HSE06 on r²SCAN geometries predicts that an O atom (bonded to 2 Ga and 1 Zn; 2.84 Å from the defect) at an O vacancy holding two H (charge +2; as one H on metal and a hydroxyl; the missing O was bonded to 2 In and 1 Ga; nearest metals Ga at 1.7 Å, In at 2.0 Å, In at 2.4 Å, Ga at 3.3 Å and Zn at 3.8 Å) in InGaZnO4 in a low-density amorphous state at 4.75 g/cm³ (remark: such values missed their lab check; a learned potential made the glass; the sign means little, as η is near 1) has a NQCC C_Q for ¹⁷O of -5.15 MHz.